First-principles data

formula	case	theory	remark	result
wurtzite AlN	defect pair of H at an interstitial site and Zn replacing Al, charge 0, atom: N with 3 Al at 1.85 to 1.88 Å and 1 Zn at 1.94 Å, 1.9 Å from the defect	r2SCAN ΔSCF	such values missed their lab check	core-level N 1s binding-energy shift (relative to the perfect crystal) -0.32 eV; initial-state part of the N 1s shift (relative to the perfect crystal) -0.18 eV; final-state (screening) part of the N 1s shift (relative to the perfect crystal) -0.14 eV
bare rutile SnO2(110)	ordered monolayer of the thiol C4H10S (R-SH → RS* + H*, R = butyl, H* on a surface anion), packing density 3.11 molecules/nm², 2 per supercell	rev-vdW-DF2	this kind of calculation missed its lab check; sensitive to the slab's thickness; such tilts were far too large	mean tilt of the tails from the surface normal 55.5 degrees